DFT results

Within transition-state theory on ωB97M-V//r2SCAN+rVV10, the reaction O-[C2H6ClSi]* + MoO2Cl2 → O-MoOCl2(O[C2H6ClSi])* at a full inhibitor layer of dichlorodimethylsilane (bound by SiMe2Cl2 + H* → SiC2H6Cl* + HCl; 2.8 per nm²) on amorphous SiO2 with 4.1 OH per nm² (1.45 nm² cell, gas at 10 Pa) (remark: not checked against measurements; one patch of a glass that a learned potential made; the slab has a lower form; with estimated vibrations) is found to have a log10 of the first-order rate constant for reaction of the adsorbed species, in s⁻¹, at 400 °C of 0.0. Within transition-state theory on HSE06-D3(BJ)//r2SCAN+rVV10, the reaction N-H* + Hf(MeCp)2Me(OMe) → N-Hf(MeCp)2Me* + MeOH (Hf(MeCp)2Me(OMe) = methoxo(methyl)bis(methylcyclopentadienyl)hafnium) at a full inhibitor layer of butanal (bound by butanal → C4H8O*; 0.9 per nm²) on amorphous Si3N4, surface groups: 4.3 NH2/nm² + 4.3 NH/nm² (surface cell area 1.16 nm², p = 10 Pa) (remark: not checked against measurements; its edge-sharing tetrahedra may be unusually reactive; one patch of a glass that a learned potential made; the slab has a lower form; with estimated vibrations) is found to have a log10 of the first-order rate constant for reaction of the adsorbed species, in s⁻¹, at 250 °C of 0.1.